Experiment gives RuSi (Pm-3m) a = 2.9 Å (α, CsCl type) and a density of 8.5 g/cm³ (β, B2). According to DFT (PBE), CsCl-type ruthenium monosilicide (Pm-3m, no. 221) has a lattice parameter a of 2.936 Å, a density ρ of 8.472 g/cm^3, an average nearest-neighbor distance of 2.543 Å, a distance from silicon to the closest atom in its first coordination shell of 2.543 Å and a longest Si–X distance (X = first-shell neighbor) of 2.543 Å.
In experiments on Lu (P63/mmc), a = 3.5, c = 5.55 Å (cph) and the density is 9842 kg/m³ (hexagonal). According to DFT (r2SCAN), Lu (lutetium) (P63/mmc, no. 194) has a lattice parameter a of 3.508 Å, a unit-cell edge length c of 5.469 Å, a density ρ of 9.970 g/cm^3, an average nearest-neighbor distance of 3.403 Å, a distance from lutetium to the closest atom in its first coordination shell of 3.403 Å and a longest Lu–X distance (X = first-shell neighbor) of 3.508 Å.
According to DFT (r2SCAN), Sc4In3N7 (C2/m, no. 12) has a lattice parameter a of 10.71 Å, a lattice parameter b of 3.236 Å, a unit-cell edge length c of 9.683 Å, a density ρ of 6.194 g/cm^3, an average nearest-neighbor distance of 2.246 Å and a β (conventional cell) of 96.00 deg.
At the DFT (PBE) level, WVO4 (Pmma, no. 51) (-1% axial strain in the [100] direction) shows a lattice parameter a of 5.750 Å, a lattice parameter b of 3.939 Å, a unit-cell edge length c of 9.230 Å, a density ρ of 4.746 g/cm^3, an average nearest-neighbor distance of 1.870 Å and a distance from tungsten to the closest atom in its first coordination shell of 1.882 Å.